{"formula": "a-LaAlO3", "case": "reaction La-O + H2 → La-H + H-O of one molecule with one La-O bond, at one 2.22 Å bond picked for a low product, with the attacked La bonded to 6 O, and the leaving O to 3 La at angles of 118° and 127° to the bond, with the molecule beside it, before it reacts", "xc": "r²SCAN+rVV10", "remark": "a learned potential made the glass", "La···O separation of the attacked centre and the leaving atom [Å]": 2.22, "distance between the attacked La and the attacking H of the molecule [Å]": 2.59, "distance between the attacking H of the molecule and the transferred H [Å]": 0.76, "O···H distance (leaving atom to transferred atom) [Å]": 2.65}
{"formula": "a-La2Hf2O7", "case": "reaction La-O + NH3 → La-NH2 + H-O of one molecule with one La-O bond, one representative bond (d = 2.55 Å), attacked La with 8 O neighbours, leaving O with 1 Hf and 3 La neighbours at 101°, 111°, 115° to the bond, pre-reaction complex", "xc": "r²SCAN+rVV10", "remark": "a learned potential made the glass; other bonds change too", "La···O separation of the attacked centre and the leaving atom [Å]": 2.52, "interatomic distance from the attacked La center to the N of the reacting molecule [Å]": 2.96, "distance between the N of the molecule and the transferred H [Å]": 1.06, "O···H distance (leaving atom to transferred atom) [Å]": 1.73}